Simulation summary

tetragonal SnGa3In4Ba2 (space group P-4m2); r2SCAN; number of electrons in occupied 5p states per Ba atom 5.9; barium 5p band centre (filled states only, Fermi level at zero) -14.34 eV; number of electrons in occupied 5s states per In atom 1.1; indium 5s band centre (filled states only, Fermi level at zero) -5.87 eV; number of electrons in occupied 5p states per In atom 2.2; indium 5p band centre (filled states only, Fermi level at zero) -3.37 eV
monoclinic CaXe4F20As2 (space group P2_1); r²SCAN+rVV10; number of electrons in occupied 2p states per F atom 5.5; occupied F 2p band center relative to the valence band maximum -2.49 eV
monoclinic TiCoTlS3 (space group P2_1/m); r2SCAN; number of electrons in occupied 6s states per Tl atom 1.8; occupied Tl 6s band center relative to the valence band maximum -5.19 eV; number of electrons in occupied 6p states per Tl atom 0.9; number of electrons in occupied 3d states per Co atom 7.6; occupied Co 3d band center relative to the valence band maximum -2.50 eV; number of electrons in occupied 3d states per Ti atom 2.7
monoclinic PaBeBa2S5 (space group P2_1); r²SCAN+rVV10; number of electrons in occupied 5p states per Ba atom 6.0; occupied Ba 5p band center relative to the valence band maximum -13.50 eV; number of electrons in occupied 6d states per Pa atom 2.4; number of electrons in occupied 5f states per Pa atom 1.8; occupied Pa 5f band center relative to the valence band maximum -1.29 eV; number of electrons in occupied 3p states per S atom 4.9
SrMg5Pt2 (space group Immm); r2SCAN; number of electrons in occupied 5d states per Pt atom 9.6; platinum 5d band centre (filled states only, Fermi level at zero) -3.34 eV
monoclinic VMgY2O6 (space group C2/m); r²SCAN+U; number of electrons in occupied 4d states per Y atom 1.2; occupied Y 4d band center relative to the valence band maximum -4.07 eV; number of electrons in occupied 3d states per V atom 2.9; occupied V 3d band center relative to the valence band maximum -3.67 eV; number of electrons in occupied 2p states per O atom 5.0; occupied O 2p band center relative to the valence band maximum -3.50 eV
triclinic C10H16N2O8 (space group P-1); r²SCAN+rVV10; number of electrons in occupied 2p states per N atom 3.9; occupied N 2p band center relative to the valence band maximum -6.57 eV
monoclinic AlAg4F7 (space group C2/m); r2SCAN; number of electrons in occupied 4d states per Ag atom 9.9; occupied Ag 4d band center relative to the valence band maximum -1.35 eV; number of electrons in occupied 3p states per Al atom 0.5; occupied Al 3p band center relative to the valence band maximum -6.18 eV; number of electrons in occupied 2p states per F atom 5.7; occupied F 2p band center relative to the valence band maximum -4.55 eV
triclinic InAu8Sb2 (space group P-1); r2SCAN; number of electrons in occupied 5d states per Au atom 9.7; gold 5d band centre (filled states only, Fermi level at zero) -4.56 eV; number of electrons in occupied 5s states per In atom 1.7; indium 5s band centre (filled states only, Fermi level at zero) -4.61 eV; number of electrons in occupied 5p states per In atom 1.7; indium 5p band centre (filled states only, Fermi level at zero) -4.05 eV
tetragonal ZnPd7Sb2 (space group I4/mmm); r2SCAN; number of electrons in occupied 5p states per Sb atom 3.2; antimony 5p band centre (filled states only, Fermi level at zero) -4.16 eV
tetragonal ordered Ni3Sn0.2Ge0.8 (space group P4/mmm); r2SCAN; number of electrons in occupied 3d states per Ni atom 8.9; nickel 3d band centre (filled states only, Fermi level at zero) -1.95 eV; number of electrons in occupied 5s states per Sn atom 1.5; tin 5s band centre (filled states only, Fermi level at zero) -8.68 eV; number of electrons in occupied 5p states per Sn atom 2.9; tin 5p band centre (filled states only, Fermi level at zero) -4.75 eV
tetragonal Co5Sc2SiB2 (space group P4/mbm); r2SCAN; number of electrons in occupied 3d states per Sc atom 2.0; scandium 3d band centre (filled states only, Fermi level at zero) -2.73 eV; number of electrons in occupied 3d states per Co atom 7.9; cobalt 3d band centre (filled states only, Fermi level at zero) -2.21 eV; number of electrons in occupied 3p states per Si atom 3.0; silicon 3p band centre (filled states only, Fermi level at zero) -4.35 eV
Zr3CSe3 (space group P21/m); r2SCAN; number of electrons in occupied 4d states per Zr atom 2.8; number of electrons in occupied 2p states per C atom 3.3; carbon 2p band centre (filled states only, Fermi level at zero) -3.42 eV; number of electrons in occupied 4p states per Se atom 4.5; selenium 4p band centre (filled states only, Fermi level at zero) -3.40 eV
YCuSe2 (space group P1); r2SCAN; number of electrons in occupied 4d states per Y atom 1.8; number of electrons in occupied 3d states per Cu atom 9.8; occupied Cu 3d band center relative to the valence band maximum -1.83 eV; number of electrons in occupied 4p states per Se atom 4.8; occupied Se 4p band center relative to the valence band maximum -2.93 eV
trigonal Zn2Ni2Ca3As4 (space group P-3m1); r2SCAN; number of electrons in occupied 4p states per As atom 4.6; arsenic 4p band centre (filled states only, Fermi level at zero) -2.89 eV
rhombohedral Ba3GeO5 (space group R3m); r2SCAN; number of electrons in occupied 5p states per Ba atom 5.9; occupied Ba 5p band center relative to the valence band maximum -11.14 eV; number of electrons in occupied 4s states per Ge atom 0.5; occupied Ge 4s band center relative to the valence band maximum -6.57 eV; number of electrons in occupied 4p states per Ge atom 1.0; occupied Ge 4p band center relative to the valence band maximum -3.83 eV